Task: estimate the kinetic Monte Carlo on r²SCAN (VASP) result for oxygen on the (110) face of tungsten after a 1-langmuir dose of O₂ at 350 K.
Answer: oxygen coverage 0.031 ML